DFT results

[r2SCAN meta-GGA] amorphous InGaZnO₄ with a low mass density of 5.24 g cm⁻³, Ga atom (bonded to 4 O; 2.33 Å from the defect) at interstitial H (charge -1; as a hydroxyl; nearest metals Ga at 2.3 Å, Zn at 2.6 Å, Ga at 2.7 Å, Ga at 3.0 Å and In at 3.6 Å) (remark: not checked against measurements; a learned potential made the glass; metals trap two of the electrons, and in HSE06 such forms are almost never as stable as charge +1; without the cell's charged background, about 0.2 eV higher per unit of positive charge; with the core hole its sign may differ): Ga 1s BE shift (initial state only) vs. mean Ga BE of the defect-free film = 0.17 eV, initial-state contribution to the Ga 1s binding energy shift, referenced to the same atom with no defect present = 0.31 eV